DFT results

Compound  Space group  System  Method  Remark  Result
NdSF  P4/nmm  Br on S's site, in the growth that favours it most  r²SCAN with HSE06 band edges  further charges may be stable  defect formation energy of the +1 charge state for E_F at the valence band edge -2.22 eV; defect formation energy of the 0 charge state for E_F at the valence band edge -0.09 eV
InGa2N3  Cmc21, orthorhombic  substitutional Mg on the In site, in equilibrium with the phases into which the crystal would decompose  r²SCAN with HSE06 band edges  -  defect formation energy of the 0 charge state for E_F at the valence band edge 1.76 eV; defect formation energy of the -1 charge state for E_F at the valence band edge 1.85 eV
Ba2TiS4  P21/m, monoclinic  Ti vacancy defect, in the growth that favours it most  r²SCAN+rVV10 with HSE06 band edges  -  defect formation energy of the +2 charge state for E_F at the valence band edge -1.05 eV; defect formation energy of the +1 charge state for E_F at the valence band edge 0.36 eV; defect formation energy of the 0 charge state for E_F at the valence band edge 1.53 eV; defect formation energy of the -1 charge state for E_F at the valence band edge 3.78 eV; defect formation energy of the -2 charge state for E_F at the valence band edge 5.38 eV; defect formation energy of the -4 charge state for E_F at the valence band edge 11.53 eV
Zn2MoO4(TeO3)  P21, monoclinic  substitutional Al on the Zn site, site 2a at 0.02 0 0.26, in the growth that favours it most  r²SCAN with HSE06 band edges  -  defect formation energy of the +1 charge state for E_F at the valence band edge -2.27 eV; defect formation energy of the 0 charge state for E_F at the valence band edge 1.33 eV; defect formation energy of the -1 charge state for E_F at the valence band edge 5.84 eV